r2SCAN meta-GGA gives Zr$_{3}$HfCN$_{3}$ (Pmm2, No. 25) (remark: doubtful: the k-mesh, or the interpolation on it, may be too coarse) a density of states within about 0.2 eV of the Fermi level of 0.300 states/eV per atom.

DFT (PBEsol) predicts that tetragonal Sc<sub>2</sub>LaCu (P4mm) has a resistivity times mean free path, ρλ (mean over directions) of 15.55 10⁻¹⁶ Ω m², a resistivity times mean free path, ρλ (in the basal plane) of 12.54 10⁻¹⁶ Ω m², a resistivity times mean free path, ρλ (along c) of 29.87 10⁻¹⁶ Ω m², a Poisson's ratio (Hill average) of 0.323, a longitudinal speed of sound in a polycrystal of 4.026 km/s and a transverse speed of sound in a polycrystal of 2.060 km/s.

GFN1-xTB (tight binding) gives In3Ga4P4As3 (R3m) a lowest optical phonon at the zone centre (negative if imaginary) of 10.36 cm⁻¹.

HSE06 hybrid DFT gives InNaLi$_{2}$Cl$_{6}$ (R3, No. 146) ((10$\bar{1}$0)-plane biaxial strain: -0.8%) a volume of 22.2 Å³ per atom.

DFT (PBEsol) gives InLiF$_{4}$ (Cmmm, No. 65) a hole mass (harmonic mean over directions) of 1.722 m_e, a shear modulus (Hill average) of 27.59 GPa, a Young's modulus (Hill average) of 71.67 GPa, a Poisson's ratio (Hill average) of 0.299 and a longitudinal speed of sound in a polycrystal of 4.623 km/s.

revTPSS gives SnBePbMgTe$_{4}$ (P2/m, No. 10) (remark: doubtful: it includes the strain energy of another functional's geometry) an energy of formation of -0.33 eV per atom.

r2SCAN meta-GGA gives OsYGe$_{3}$ (I4mm, No. 107) (remark: without LO-TO splitting) a top optical phonon of 289 cm⁻¹.

PET-OMAD-S (machine-learned potential) gives Al$_{2}$PtSc$_{6}$ (P$\bar{6}$2m, No. 189) (remark: without LO-TO splitting) a top optical phonon of 280 cm⁻¹.

HSE06 hybrid DFT predicts that Ra$_{2}$Rb$_{2}$O$_{3}$ (C2/m, No. 12) has a mean distance from O to its 6 nearest neighbours of 2.820 Å.

DFT (PBEsol) predicts that Y2AlInO6 (Cm) (remark: without LO-TO splitting) has a top optical phonon of 711 cm⁻¹.

DFT (PBEsol) gives IrLaYSr$_{2}$ (P4/mmm, No. 123) an elastic constant C33 of 104.5 GPa, an elastic constant C44 of 16.17 GPa, a Drude plasma energy (mean over directions) of 2.366 eV, a Drude plasma energy (in the basal plane) of 2.340 eV, a Drude plasma energy (along c) of 2.416 eV and a resistivity times mean free path, ρλ (mean over directions) of 31.24 10⁻¹⁶ Ω m².

HSE06 hybrid DFT predicts that AuSrH$_{3}$ (R3m, No. 160) has a calculated band gap of 1.45 eV.

r2SCAN meta-GGA gives AuPt$_{2}$Mg$_{3}$ (P4/mmm, No. 123) ((110)-plane biaxial strain: +0.75%) a strain normal to the (110) plane of -0.741 %.

PET-OMAD-S (machine-learned potential) gives V$_{2}$HfScP$_{2}$ (I4mm, No. 107) a bulk modulus of 160 GPa.

MS-B86bl gives In$_{6}$PSb$_{3}$As$_{2}$ (C2, No. 5) (remark: doubtful: it includes the strain energy of another functional's geometry) an energy of formation of -0.15 eV per atom.

rigid-ion Morse (force field) predicts that TiZrZn$_{2}$O$_{6}$ (R3, No. 146) has a bulk modulus of 196 GPa.